Calculated properties

Within r2SCAN+U, MgInVO4 (P4122, no. 91) is found to have an occupation n_5s per In atom of 0.6, a band center ε_5s − E_VBM of occupied In states of -6.43 eV, an occupation n_5p per In atom of 0.8, a band center ε_5p − E_VBM of occupied In states of -4.88 eV, an occupation n_3d per V atom of 3.1 and a band center ε_3d − E_VBM of occupied V states of -2.12 eV. Within r2SCAN, Ca2Ag3Zn4Al (P-4m2, no. 115) is found to have an occupation n_4d per Ag atom of 9.9, a normalized first moment of the occupied Ag 4d projected density of states about EF of -5.28 eV, an occupation n_3d per Zn atom of 10, a normalized first moment of the occupied Zn 3d projected density of states about EF of -7.53 eV, an occupation n_3p per Al atom of 3.2 and a normalized first moment of the occupied Al 3p projected density of states about EF of -2.66 eV. Within r2SCAN, Hf5In3B (P63/mcm, no. 193) is found to have an occupation n_2p per B atom of 2.5 and a normalized first moment of the occupied B 2p projected density of states about EF of -2.46 eV. Ti4V2C3S3 (C2/c, no. 15) was studied in r2SCAN, where its occupation n_3p per S atom equals 4.6 and its normalized first moment of the occupied S 3p projected density of states about EF equals -5.26 eV. Within r2SCAN, Hf6ZnAl (P4/mmm, no. 123) is found to have an occupation n_5d per Hf atom of 3.2, a normalized first moment of the occupied Hf 5d projected density of states about EF of -1.66 eV, an occupation n_3d per Zn atom of 9.9, a normalized first moment of the occupied Zn 3d projected density of states about EF of -6.97 eV, an occupation n_3p per Al atom of 2.4 and a normalized first moment of the occupied Al 3p projected density of states about EF of -2.57 eV. Within r2SCAN+rVV10, K2PtI2Br4 (I4/mmm, no. 139) is found to have an occupation n_3p per K atom of 6.0, a band center ε_3p − E_VBM of occupied K states of -12.87 eV, an occupation n_5d per Pt atom of 8.4, a band center ε_5d − E_VBM of occupied Pt states of -3.64 eV, an occupation n_5p per I atom of 5.3 and a band center ε_5p − E_VBM of occupied I states of -1.51 eV. PtGaF6 (P-1, no. 2) was studied in r2SCAN, where its occupation n_2p per F atom equals 5.5 and its band center ε_2p − E_VBM of occupied F states equals -4.38 eV. ScPtGaSi (Cmc21, no. 36) was studied in r2SCAN, where its occupation n_4p per Ga atom equals 2.4, its normalized first moment of the occupied Ga 4p projected density of states about EF equals -4.37 eV, its occupation n_3p per Si atom equals 2.9 and its normalized first moment of the occupied Si 3p projected density of states about EF equals -4.66 eV. Within r2SCAN, La2Ni5Si4 (Fmmm, no. 69) is found to have an occupation n_3p per Si atom of 3.0 and a normalized first moment of the occupied Si 3p projected density of states about EF of -3.64 eV. Within r2SCAN+U, CsTiF4 (P4/nmm) is found to have an occupation n_5p per Cs atom of 6.0, a band center ε_5p − E_VBM of occupied Cs states of -8.44 eV, an occupation n_3d per Ti atom of 2.0, a band center ε_3d − E_VBM of occupied Ti states of -3.49 eV, an occupation n_2p per F atom of 5.7 and a band center ε_2p − E_VBM of occupied F states of -5.49 eV. Ba2LaPaO6 (P21/c) was studied in r2SCAN, where its occupation n_5p per Ba atom equals 5.9, its band center ε_5p − E_VBM of occupied Ba states equals -10.86 eV, its occupation n_5d per La atom equals 1.3, its band center ε_5d − E_VBM of occupied La states equals -2.09 eV, its occupation n_4f per La atom equals 0.3 and its band center ε_4f − E_VBM of occupied La states equals -1.13 eV. Ag3HfCl8 (C222) was studied in r2SCAN+rVV10, where its occupation n_4d per Ag atom equals 9.8, its normalized first moment of the occupied Ag 4d projected density of states about EF equals -2.53 eV, its occupation n_5d per Hf atom equals 2.4, its occupation n_3p per Cl atom equals 5.4 and its normalized first moment of the occupied Cl 3p projected density of states about EF equals -2.97 eV.